First-principles data

chlorine incorporated in place of oxygen in an amorphous InGaZnO4 network quenched at 270 kelvin per picosecond, averaged across sites by HSE06 (remark: a learned potential made the glass; not checked against measurements) => Fermi level, counted upwards from the conduction band minimum, at which the ion takes two electrons and parts into a neutral O vacancy and a distant ion (charge +1) 0.42 eV
chlorine substituting for oxygen in amorphous indium gallium zinc oxide (In:Ga:Zn = 5:1:3), where the host O had one 1.88 Å bond to Ga and three bonds to In of 2.16, 2.18 and 2.23 Å by DD-PBE0 (remark: a learned potential made the glass; not checked against measurements; one site in one model) => Fermi level, counted upwards from the conduction band minimum, at which the ion takes two electrons and parts into a neutral O vacancy and a distant ion (charge +1) 0.14 eV
chlorine incorporated in place of oxygen in an amorphous In-Ga-O network (In-to-Ga ratio of 1 to 2), averaged across sites by HSE06 (remark: a learned potential made the glass; not checked against measurements) => Fermi level, counted upwards from the conduction band minimum, at which the ion takes two electrons and parts into a neutral O vacancy and a distant ion (charge +1) 0.48 eV